Calculated properties

crystal  space group  functional  remark  incompressibility [GPa]
NaHgSbTe4  I-4  HSE12s  -  12
HfIn2Tl intermetallic  I-4m2, #119  DFT-HSE06  -  79
LaTiBN  P4/nmm, #129  MACE-MPA-0 (machine-learned potential)  -  134
sodium tin hydride NaSnH  Ama2, #40  DFT-PBEsol  -  21
BaSr2CaS4  P2/m  PET-MAD-S 1.6+D3(BJ) (machine-learned potential)  -  54
Mn2CoPt9 intermetallic  P-3m1, #164  PET-OMat-S (machine-learned potential)  not the ground state  207
silver tin gallium fluoride AgSnGaF6  P3, #143  rVV10  -  29
Pb4CdS5  I4  MACE-MPA-0 (machine-learned potential)  -  40
Cd2Be4S5Se  R3m, #160  PET-OMAD-S (machine-learned potential)  -  74
CuInSO  C2/m  AM05  -  86
barium zirconium fluoride BaZrF6  Fm-3m, #225  DFT (LDA)  -  52
SrCaMgBiSb  Cmc2_1, #36  DFT-PBEsol  -  36
Y2Ni2Si  Immm  PET-OMat-S (machine-learned potential)  -  95
In5Al3P4Sb4  R3m, #160  PET-OMat-S (machine-learned potential)  -  50
SrCa4O5  C2/m  rigid-ion Morse (force field)  -  108
TaV2CN2  Cm, #8  DFT-PBEsol  -  332
YV2Al4 intermetallic  I4/mmm, #139  DFT-PBEsol  -  119
manganese niobium oxide MnNb2O6  C2/m, #12  DFT-PBEsol  -  114
Pb8S3SeTe4  R-3m, #166  PET-OMat-S (machine-learned potential)  -  41
ScMoFe4 intermetallic  F-43m, #216  PET-OMat-S (machine-learned potential)  -  112
Ca4As2HI  R-3m, #166  DFT-PBEsol  -  32
FrTl2NbSeS3  Cm  PET-MAD-S 1.6 (machine-learned potential)  -  13
Ge5Si  P21  GFN1-xTB (tight binding)  -  59
calcium copper silicide CaCuSi3  I4mm, #107  DFT-PBEsol  -  92
rubidium gallium scandium oxide Rb2GaScO4  P2/m, #10  MACE-MPA-0 (machine-learned potential)  -  94
Rh2PdSn intermetallic  I4/mmm, #139  PET-MAD-S 1.6 (machine-learned potential)  -  174
Ti2HgI2Br2  C2/m, #12  BEEF-vdW  doubtful: it relaxed to a cell whose proportions differ from the given one's by over 8%  10
I4BrCl  P1, #1  PET-OMAD-S+D3(BJ) (machine-learned potential)  -  12
cesium mercury fluoride Cs2HgF5  P4/mmm, #123  PET-MAD-S 1.6 (machine-learned potential)  -  20
Sr2BaAl intermetallic  P4mm, #99  HISS  -  16
Y3RuAu2  P4/mmm  SevenNet-0 (machine-learned potential)  -  100
lutetium manganese oxide LuMn2O6  P-31m, #162  DFT-PBEsol  -  180